Calculations on an O atom (bonded to 1 In, 2 Ga and 1 Zn; 3.39 Å from the defect) at an O vacancy with one H 2.6 Å away (charge -1; as H on metal; the missing O was bonded to 3 In and 1 Zn; the metals nearest to the vacant site are Ga at 1.7 Å, In at 1.7 Å, In at 2.5 Å, In at 2.9 Å and Zn at 3.2 Å) in amorphous In-Ga-Zn-O (In:Ga:Zn = 4:1:1) with HSE06 on r2SCAN geometries (remark: such values missed their lab check; a learned potential made the glass; metals trap two of the electrons, and in HSE06 such forms are almost never as stable as charge +1) yield a nuclear quadrupole coupling constant C_Q of ¹⁷O of 1.55 MHz.

Calculations on an F atom (bonded to La of the surface; accepting 2 H bonds from O) of reacted ClF3 (split into ClF2 (on La) and F (on La)) on hydroxylated h-La<sub>2</sub>O<sub>3</sub>(0001) with 10.0 OH nm⁻² (coverage 0.83 per nm²) with r2SCAN+rVV10 (remark: one of several forms of this termination; the surface is metastable, as it has a lower form; other products may be lower) yield a distance from adsorbate F to the bonded surface La atom of 2.52 angstrom, a shortest H-bond length H···A (accepted from O) of 1.97 angstrom and a vertical distance above the highest heavy atom of the adsorbate-free surface of 1.0 angstrom.

With LAK ΔSCF on r2SCAN geometries, we obtain for a Ga atom (neighbours O at 1.83, 1.87 and 1.92 Å; H at 1.65 Å; nearest metal Ga at 3.09 Å; 1.62 Å from the defect) at an O vacancy holding one H (charge -1; as H on metal; the missing O was bonded to 2 Ga and 2 Zn; nearest metals Ga at 1.6 Å, Ga at 2.1 Å, Zn at 2.4 Å, Zn at 3.3 Å and Zn at 3.4 Å) in a-Ga-Zn-O (cation ratio Ga:Zn = 2:1) (remark: not checked against measurements; a learned potential made the glass; metals trap two of the electrons; includes a lasting rearrangement of the glass; without the cell's charged background, about 0.2 eV higher per unit of positive charge) a ΔBE(Ga 2p) relative to the Ga mean in the defect-free film of -0.03 eV.

With r2SCAN+rVV10 with HSE06 band edges, we obtain for palladium replacing hafnium (PdHf) in 1T-HfS<sub>2</sub> (remark: a further charge may be stable) a highest thermodynamically stable charge state of 0.00 e.

Calculations on an extra Pb atom in organosilicate glass (SiCOH) with CH2 as a quarter of its bridges (charge 0, mean over cells) with DD-PBE0 on r2SCAN geometries (remark: not checked against measurements; the glass is a bond-switching model; a lower path may be missing) yield an energy barrier to migrate 10 Å from the most stable site of 2.09 eV.

Calculations on the abstraction reaction CoH(PF<sub>3</sub>)<sub>4</sub> + H → Co(PF<sub>3</sub>)<sub>4</sub> + H<sub>2</sub> in the gas phase with ωB97X-D3(BJ) yield a Hirshfeld charge of Co in the first product of -0.24 e, a new H-H bond length (product 2) of 0.76 angstrom and a bond order (Mayer) of the H-H bond created in the second product of 1.00.

With r2SCAN molecular dynamics, we obtain for one impact of a neutral 50 eV Ar atom on freestanding 1L h-BN (incident at 30° from the normal, on a line that passes 1.01 Å from N at the top and 0.24 Å from B at the top, slab at 0 K) (remark: not checked against measurements; one trajectory, not a mean) a number of lost slab bonds between the atoms that remain, after relaxing of 0.00.

With HSE06//r2SCAN+rVV10, we obtain for initially bare tetragonal SrTiO3(001), SrO-ended, after replacing 7.4 O per nm² by 2 F each (1.21 nm² cell) (remark: a rebuilt layer, which a real surface needn't reach) a VBM of the upper half of the slab vs. vacuum of -7.21 eV and a vacuum-referenced CBM projected on the upper half of the slab of -3.46 eV.

Calculations on a bilayer of GaSe-type Ga2SSe (S-Ga-Ga-Se from the bottom) on H-MoTe2 midway between AbA BaaB and AbA CbbC stacking (sites lettered from the bottom, anions in capitals, strained to a common lattice) with rev-vdW-DF2 (remark: not checked against measurements) yield a change in electrostatic potential from the bottom vacuum to the top vacuum of 252.2 mV.

Calculations on a niobium–indium defect pair (NbHf–InHf) in m-HfO<sub>2</sub> (in its lowest form at each charge) with DD-r2SCAN (remark: not checked against measurements) yield a (+/0) thermodynamic transition level above the valence band edge of 0.89 eV, a linear pressure coefficient of ε(+1/0) − E<sub>VBM</sub> of 0 meV/GPa and a shift per unit pressure of the (+1/0) trap depth measured from the conduction band edge, E<sub>C</sub> − E<sub>T</sub> of 8 meV/GPa.

Calculations on a threefold-coordinated Ga atom with one dangling bond and three N neighbours, near the interface between SiO<sub>2</sub> and the polar faces of GaN (0.7 Å into the GaN from interface 1, the Ga face, (0001), of GaN against SiO2, total charge 0, reaction: Ga• + HCl → Ga-Cl + H) with r2SCAN (remark: one path at one site in one model; the released atom ends up bonded, not free; an end point may not be fully relaxed; the path dips below its start; not checked against measurements) yield an initial-state energy on the reaction path, measured from the bare neutral dangling bond and isolated HCl of 0.47 eV.

With RPBE//rev-vdW-DF2, we obtain for the reaction Ru(PhEt)(chd)(g) + 5/2 CH3OH(g) → Ru(s) + 7 C2H4(g) + 5/2 CO(g) (PhEt: ethylbenzene, chd: 1,3-cyclohexadiene) (remark: this method missed its lab check, putting depositions too far uphill) a ΔE<sub>el</sub> for the reaction of 3.69 eV, a free energy of reaction, ΔG<sub>r</sub>, at 200 °C and a partial pressure of 1 bar for each gas of -1.75 eV, a free energy of reaction, ΔG<sub>r</sub>, at 300 °C and a partial pressure of 1 bar for each gas of -2.75 eV and a free energy of reaction, ΔG<sub>r</sub>, at 400 °C and a partial pressure of 1 bar for each gas of -3.75 eV.

Calculations on Zr(CH3O)(MeCp)(CH3) adsorbed on Al-terminated D023-ZrAl3(110) with rev-vdW-DF2 (remark: this method missed its lab check) yield a formation energy ΔE<sub>f</sub> with respect to solid zirconium and gaseous CH<sub>4</sub>, H<sub>2</sub>O and H<sub>2</sub> of 3.86 eV.

Calculations on P42/nmc tetragonal HfO<sub>2</sub> containing 6.25% yttrium and 3.12% tungsten on the metal sites (stress-free, one quasi-random Hf29Y2WO64 cell) with r2SCAN+rVV10 (remark: not checked against measurements) yield a shortest pseudocubic lattice parameter of 5.068 angstrom, an intermediate pseudocubic lattice parameter of 5.077 angstrom and a pseudocubic long-axis length of 5.191 angstrom.

With r2SCAN with a full core hole, we obtain for an O atom (neighbours Zn at 1.95 Å (which has 4 O), Zn at 1.96 Å (4 O), Zn at 1.96 Å (4 O), Zn at 1.99 Å (4 O)) in a-In-Zn-O (cation ratio In:Zn = 1:5) (defect-free, quenched sample 1, rearranged to a lower form, 1 eV broadening, energy scale calibrated to ZnO's measured peak) (remark: such values missed their lab check; a learned potential made the glass) an E<sub>onset</sub> (O K-edge, σ = 0.25 Mb) of 532.57 eV, an intensity-weighted mean energy of the O K-edge absorption (528–548 eV) of 538.52 eV, an O K-edge XAS peak position (1st of 2 peaks) of 535.4 eV and an O K-edge absorption peak energy (2nd of 2 peaks) of 543.8 eV.

With rev-vdW-DF2//r2SCAN+rVV10, we obtain for the reaction O(g) → O(surface) on initially bare Ta(110), after adsorbing 13.0 O per nm² (0.92 nm² cell) (remark: r2SCAN+rVV10 missed its lab check) a coverage-averaged reaction energy, 0 → this coverage of -7.77 eV.